calcium difluoride (space group Fm-3m), Si_Ca defect
functional: DD-RSH-CAM
remark: this charge state isn't settled
nearest-neighbor Si-F distance (charge state +2): 1.64 angstrom
Si displacement from the ideal lattice site, charge state +2: 0.57 angstrom
nearest-neighbor Si-F distance (charge state 0): 1.85 angstrom
Si displacement from the ideal lattice site, charge state 0: 0.53 angstrom
nearest-neighbor Si-F distance (charge state -1): 1.76 angstrom
Si displacement from the ideal lattice site, charge state -1: 0.89 angstrom